Computed values

Q: What does r2SCAN meta-GGA give for Fe3Rh2Ir3 (P4/mmm)?
A: The modulus of rigidity is 136 GPa and the Young's modulus E is 348 GPa.

Q: What does r²SCAN+D4 give for Y₅ZrN₄F₄ (R-3m)?
A: The heat of formation is -2.83 eV per atom.

Q: What does isotropic Eliashberg theory in r²SCAN give for TiMo₂C₂ (Cmcm)?
A: The superconducting Tc within the isotropic approximation to Eliashberg theory is 18.6 K.

Task: estimate the r2SCAN meta-GGA result for PdO₂ (Fd-3m).
Answer: D_calc 5.87 g/cm3, formation energy with respect to competing phases 28 meV per atom and crystal binding energy relative to isolated atoms 3.68 eV per atom
When PdO2 (rutile, P42/mnm) is measured, the density is 7.44 g/cm³ (powder, pycnometric).

Q: What does r2SCAN meta-GGA give for Pd₂Ga₂O₇ (P2/m)?
A: The magnetization M is 0.00 Bohr magnetons per atom.

Task: estimate the r2SCAN meta-GGA result for CoNiGa₈ (P4/mmm).
Answer: D_calc 6.66 g/cm3, formation energy with respect to competing phases 83 meV per atom, crystal binding energy relative to isolated atoms 3.31 eV per atom and electronic density of states at the Fermi level N(EF) 0.50 per eV per atom

Q: What does r2SCAN meta-GGA give for Mg2Be4CO4 (I4/mmm)?
A: The Debye average elastic wave velocity (vm) is 6.65 km s⁻¹, the max. P-wave velocity VP over all directions is 12.03 km s⁻¹, the min. single-crystal sound speed (all directions) is 5.23 km s⁻¹, the polycrystalline specific acoustic impedance ρv_L is 29.3 MRayl and the Cahill–Watson–Pohl κL,min at room temperature is 1.83 W/m·K.

Q: What does r²SCAN+U give for Sr₈Mn₇O₂₂ (Cmce)?
A: The magnetization M is 0.00 Bohr magnetons per atom.

Task: estimate the r²SCAN+rVV10 result for Pt₄Ge₃As₂Te₃ (R3).
Answer: heat of formation -0.49 eV per atom

Q: What does r²SCAN+rVV10 give for ordered In₀.₅Al₀.₅S (I4/mcm)?
A: The D_calc is 3.83 g/cm3, the crystal binding energy relative to isolated atoms is 4.15 eV per atom and the electronic density of states at the Fermi level N(EF) is 0.014 per eV per atom.

Q: What does r²SCAN+rVV10 give for the (10-11) surface of LuCuZn2Te4 (R3m) (remark: may be polar)?
A: The surface energy is 0.60 J/m².

Task: estimate the r2SCAN meta-GGA result for the (111) Ca₆Pb₂ON surface (Fm-3m).
Answer: surface energy 0.99 J/m²